crystal & space group & theory & bulk modulus K [GPa] \\
\hline
Y₂Ir₃Ge₅ & Ibam, no. 72 & r²SCAN & 153 \\
half-Heusler ZrPtPb & - & r²SCAN & 134 \\
Ba4Hf3TaO12 & Im-3m & r²SCAN & 176 \\
Ta₅IrSi₂ & I4/mcm, no. 140 & r²SCAN & 240 \\